First-principles data

Compound & Space group & System & Theory & Remark & Result \\
\hline
Ir(111), with a quarter layer of O in fcc hollows (2×2) & - & surface Ir atom (bonded to 9 Ir, and to Cl and Ta of the adsorbate; 1.2 Å below the adsorbate-free surface's top heavy atom) beside reacted TaCl5 (split into Cl4Ta (on Ir and O) and Cl (on Ir)), coverage 0.98 per nm² & r2SCAN ΔSCF on r2SCAN+rVV10 geometries & its lab check passed, but had no case like this; other products may be lower & core-level Ir 4f7/2 binding energy (from the Fermi level, calibrated to one measured line) 60.65 eV; core-level Ir 4f7/2 binding-energy shift (relative to the substrate's own line) -0.16 eV; initial-state part of the Ir 4f7/2 shift (relative to the substrate's own line) -0.21 eV; final-state (screening) part of the Ir 4f7/2 shift (relative to the substrate's own line) 0.05 eV \\
pyridine adsorbed on hydroxylated hexagonal La2O3(0001), with 10.0 OH per nm² & - & not dissociated, surface concentration 0.83E14 cm-2 & rev-vdW-DF2//r2SCAN+rVV10 & not checked against measurements; one of several forms of this termination; the surface is metastable, as it has a lower form & adsorption energy (negative if bound) -0.62 eV \\
WC & P$\bar{6}$m2, #187 & WC prototype, fully relaxed shear in the (10$\bar{1}$0)[$\bar{1}$2$\bar{1}$0] slip system & r2SCAN & - & distance between the W-C neighbours that the load stretches most (at 0% shear strain) 2.199 Å; distance between the W-C neighbours that the load stretches most (at 1.4% shear strain) 2.204 Å; distance between the W-C neighbours that the load stretches most (at 3.5% shear strain) 2.212 Å; distance between the W-C neighbours that the load stretches most (at 7% shear strain) 2.226 Å; distance between the W-C neighbours that the load stretches most (at 10.5% shear strain) 2.241 Å; distance between the W-C neighbours that the load stretches most (at 14% shear strain) 2.255 Å \\
the gas-phase dissociation InEt3 → InEt2 + C2H5 & - & - & r2SCAN-D4//ωB97X-D3(BJ) & not checked against measurements & bond dissociation energy at 0 K 2.12 eV \\
H-containing amorphous SiBCN (8 at.% H, simulated as Si$_{28}$B$_{24}$N$_{54}$C$_8$H$_{10}$) & - & reaction Si-N + HF → Si-F + H-N of one molecule with one Si-N bond, one site chosen for a low TS energy: bond length 1.8 Å, Si under attack bound to 3 N and 1 C, departing N bound to 3 Si at 100° and 107° from the bond & rev-vdW-DF2 on r2SCAN+rVV10 geometries & not checked against measurements; the glass is a bond-switching model; this glass's gap and easiest reactions may be those of defects & energy of the molecule beside the bond before it reacts (relative to the free gas and the empty glass) -0.84 eV \\
Al$_3$Sc & Pm$\bar{3}$m, #221 & L12 structure, in shear on (111) along [11-2], other stresses relaxed & r2SCAN & - & distance between the Al-Sc neighbours that the load stretches most (at 0% shear strain) 2.887 Å; distance between the Al-Sc neighbours that the load stretches most (at 1.4% shear strain) 2.906 Å; distance between the Al-Sc neighbours that the load stretches most (at 3.5% shear strain) 2.937 Å; distance between the Al-Sc neighbours that the load stretches most (at 7% shear strain) 2.992 Å; distance between the Al-Sc neighbours that the load stretches most (at 10.5% shear strain) 3.054 Å; distance between the Al-Sc neighbours that the load stretches most (at 14% shear strain) 3.125 Å \\
Ga-Zn-O in the amorphous phase (Ga:Zn at. ratio 1:1) & - & O atom (bonded to 1 Ga and 3 Zn at 1.87 to 2.09 Å), defect-free quenched configuration #1 & r2SCAN & such values missed their lab check; a learned potential made the glass & quadrupole coupling C_Q of ¹⁷O -3.63 MHz; field-gradient asymmetry η 0.41 \\
Pt(111) with 0.9 F per nm² on its terrace & - & etch step *PtF2 + *F → PtF3(g) (the Pt is an adatom, and takes F from the terrace), 1.07 nm² cell & rev-vdW-DF2//r2SCAN+rVV10 & not checked against measurements; its electronic state is in doubt & reaction energy (to the adsorbed products, before desorption) -0.38 eV \\